Computed values

DFT-PBE predicts that BaPbSn<sub>2</sub>O<sub>6</sub> in #38 (+2% biaxial strain parallel to (001)) has a mean electron mass of 0.21 m_e.
rSCAN predicts that Li3TaNb2O9 in Cm has a mean electron mass of 0.81 m_e.
revPBE+D3(BJ) predicts that ordered Ge<sub>0.5</sub>Si<sub>0.5</sub>O<sub>2</sub> in #65 (-0.8% uniaxial deformation along [100]) has a mean electron mass of 0.35 m_e.
mBJ gives Pb2TiHfO6 in P4/mmm (remark: doubtful) a mean electron mass of 1.01 m_e.
DFT-PBEsol predicts that cadmium sulphide (CdS) in #156 (-1.5% biaxial strain parallel to (0001)) has a mean electron mass of 0.11 m_e. In experiments on unstrained CdS (hexagonal, P63mc), the electron mass is 0.21 m_e.
DFT-PBE gives Li<sub>2</sub>TaNbO<sub>6</sub> in #5 (+1.5% biaxial strain parallel to (001)) (remark: doubtful) a mean electron mass of 3.44 m_e.
rSCAN predicts that GaAlPAs in #25 (-0.8% uniaxial deformation along [010]) has a mean electron mass of 0.33 m_e.
rev-vdW-DF2 gives Zn2STe in P-4m2 (-0.75% biaxial strain in the (110) plane) a mean electron mass of 0.10 m_e.
DFT-PBE predicts that orthorhombic tridymite (SiO2) in C2221 (+2% biaxial strain in the (001) plane, other dimensions held) has a mean electron mass of 0.55 m_e. Measurements on SiO2 (amorphous) find an electron mass of 0.5 m_e (film, tunnelling effective mass, thermally grown thin oxide, Fowler-Nordheim tunnelling).
GFN1-xTB (tight binding) gives ordered Ge<sub>0.5</sub>Si<sub>2.5</sub>N<sub>4</sub> in #6 (-1% uniaxial deformation along [100]) a mean electron mass of 0.85 m_e.
DFT-PBEsol predicts that Sc<sub>2</sub>YAlO<sub>6</sub> in #146 (remark: doubtful) has a mean electron mass of 3.21 m_e.
DFT-PBE predicts that MgZnAl<sub>4</sub>O<sub>8</sub> in #216 has a mean electron mass of 0.36 m_e.